r2SCAN+rVV10 on r2SCAN geometries run on MoSi2 (I4/mmm), cleavage through a sheet of Re on Mo sites in the (001) plane, C11b structure, 2.44 Re per nm² or 1 per 4 primitive cells of the plane, neutral cell, cut between atomic planes 1.33 Å apart, with Si outermost on both sides (remark: not checked against measurements) finished: segregation energy per Re atom from the bulk to the relaxed fracture surface (negative for an embrittler) = -0.14 eV, relative change in relaxed work of separation with respect to the pure crystal = -1.0 %, energy per unit cross-sectional area to cleave into two relaxed surfaces = 5.42 J/m2